Calculated properties

compound	space group	system	method	largest long-lived d-shell local moment in the paramagnetic state [μB]	largest instantaneous d-shell magnetic moment [μB]
MnZn12	Im-3, #204	lattice fixed to that of MnAl12	PBEsol+DMFT	2.616	2.961